Simulation summary

- RhAuCu14 (No. 38), neutral Cu vacancy (VCu) (site 7 of 7), 48-atom cell, from the pure elements: SG4 (remark: doubtful: it includes the strain energy of another functional's geometry) defect formation enthalpy ΔHf 1.39 eV
- Hf2Zr5C3N4 (No. 8), neutral Zr vacancy (VZr) (site 1 of 5), 42-atom cell, from the pure elements: hybrid DFT (HSE06) (remark: doubtful: it includes the strain energy of another functional's geometry) defect formation enthalpy ΔHf 8.43 eV
- PdNiAuIn (No. 47), neutral Ni on the In site (NiIn), 32-atom cell, from the pure elements: SevenNet-l3i5 (machine-learned potential) defect formation enthalpy ΔHf 1.42 eV
- Hf3Rh4In (R-3m), neutral Rh vacancy (8-fold site), 32-atom cell, from the pure elements: DFT (r2SCAN) defect formation enthalpy ΔHf 1.51 eV
- InCu3Ga4O8 (No. 25), neutral In on the Ga site (InGa) (site 1 of 2), 32-atom cell, from the pure elements: hybrid DFT (HSE06) (remark: doubtful: it includes the strain energy of another functional's geometry) defect formation enthalpy ΔHf 1.66 eV
- Pb8S4SeTe3 (P-1), neutral Se-on-Pb antisite (site 1 of 4), 32-atom cell, from the pure elements: DFT (r2SCAN) defect formation enthalpy ΔHf 2.22 eV
- TiTa3O6 (No. 148), neutral Ta self-interstitial (Ta_{i}), 40-atom cell, from the pure elements: r²SCAN+D3(BJ) defect formation enthalpy ΔHf 3.40 eV
- ZrNb5N6 (No. 187), neutral Nb vacancy (VNb) (site 3 of 3), 48-atom cell, from the pure elements: BLYP (remark: doubtful: it includes the strain energy of another functional's geometry) defect formation enthalpy ΔHf 1.34 eV
- MgRuAs (Pnma), neutral N interstitial, 24-atom cell, from the pure elements: hybrid DFT (HSE06) (remark: doubtful: it includes the strain energy of another functional's geometry) defect formation enthalpy ΔHf 1.36 eV
- TiV3C2Ge2 (No. 156), neutral Ge on the vanadium site (Ge_{V}) (site 2 of 3), 32-atom cell, from the pure elements: vdW-DF3-opt1 (remark: doubtful: it includes the strain energy of another functional's geometry) defect formation enthalpy ΔHf 4.52 eV
- Sn2Si7C (R3m), neutral Sn vacancy (next to 3 C and 1 Si), 40-atom cell, from the pure elements: DFT (LDA) (remark: doubtful: it includes the strain energy of another functional's geometry) defect formation enthalpy ΔHf 3.91 eV
- ScCoNiGa (No. 216), neutral Sc on the Co site (ScCo), 32-atom cell, from the pure elements: PET-OMat-S (machine-learned potential) defect formation enthalpy ΔHf 1.17 eV